First-principles data

At the DFT-PBEsol level, copper on the Sc sublattice at the Σ5 (310)[001] symmetric tilt grain boundary in L1₂-ordered Al₃Sc (0.95 solute atoms per nm²) (remark: not checked against measurements) shows a segregation energy at the most favourable site relative to the corresponding bulk Al₃Sc site, negative if bound of -0.91 eV.